First-principles data

We ran DFT-HSE06 on O3PbTi [Pm-3m] (fixed PbWO3 cell) and found that its lowest zone-center optical phonon frequency (negative if imaginary) is -258.9 cm-1. We ran DFT-r2SCAN on MgPb3S4 [C2/m] and found that its lowest zone-center optical phonon frequency (negative if imaginary) is 47.53 cm-1. When Cs2PdTe2 [Immm] is calculated with DFT-r2SCAN, the lowest zone-center optical phonon frequency (negative if imaginary) is 36.51 cm-1, the mean electronic dielectric constant ε∞ is 6.480 and the long-wavelength index of refraction (isotropic average) is 2.546. We ran DFT-PBEsol on CSiSn2 [P3m1] and found that its lowest zone-center optical phonon frequency (negative if imaginary) is 52.48 cm-1. When AgGaSc [P-6m2] (uniaxial [1-100] strain of +1.5%) is calculated with DFT-r2SCAN, the lowest zone-center optical phonon frequency (negative if imaginary) is 95.54 cm-1. We ran DFT-PBEsol on MoPd4 [R-3m] (under biaxial strain of +1.5% in the (0001) plane, other dimensions fixed) and found that its lowest zone-center optical phonon frequency (negative if imaginary) is 56.49 cm-1. When α-PbO2-type GeO2 [Pbcn] (shear strain of +3.6% between the [001] and [010] directions) is calculated with DFT-PBEsol, the lowest zone-center optical phonon frequency (negative if imaginary) is 180.1 cm-1. We ran PET-OMat-S (machine-learned potential) on Co2FePb [Fm-3m] (fixed FeCo2Ge cell) and found that its lowest zone-center optical phonon frequency (negative if imaginary) is 222.5 cm-1. When Ag3Co4Ti [I4/mmm] is calculated with DFT-r2SCAN (remark: doubtful), the lowest zone-center optical phonon frequency (negative if imaginary) is 89.78 cm-1. We ran DFT-HSE06 on MoPt2 [Immm] (uniaxial [010] strain of -2%) and found that its lowest zone-center optical phonon frequency (negative if imaginary) is 117.1 cm-1. We ran r2SCAN+D3(BJ) on skippenite (Bi2Se2Te) [R-3m] (-0.75% biaxial strain in the (0001) plane) and found that its lowest zone-center optical phonon frequency (negative if imaginary) is 42.23 cm-1. We ran CHGNet 0.3.0 (machine-learned potential) on Zr3MnO [Pm-3m] (-2% uniaxial strain along [110]) and found that its lowest zone-center optical phonon frequency (negative if imaginary) is 76.32 cm-1. We ran DFT-PBEsol on HgMoO4 [C2/c] ((100) in-plane biaxial strain of -2.4%) and found that its lowest zone-center optical phonon frequency (negative if imaginary) is 63.68 cm-1, its mean electronic dielectric constant ε∞ is 5.730 and its long-wavelength index of refraction (isotropic average) is 2.394. We ran HSEsol on CrIrTa2 [P4/mmm] (external pressure of 8 GPa) and found that its lowest zone-center optical phonon frequency (negative if imaginary) is 118.4 cm-1. When MgNaO4Sb [I-4] (external pressure of 20 GPa) is calculated with DFT-PBEsol, the lowest zone-center optical phonon frequency (negative if imaginary) is 155.6 cm-1. When ZrRuSi2 [R-3m] (on the lattice of ZrCoSi2) is calculated with DFT-r2SCAN, the lowest zone-center optical phonon frequency (negative if imaginary) is 190.7 cm-1.